Calculated properties

Crystal; Space group; Case; Method; Change in distance of the outermost Si atoms from the slab midplane on relaxation [Å]
NiCoSi4 (01-12) surface; R-3m; terminated by 2 Si over CoNi; r2SCAN meta-GGA; -0.12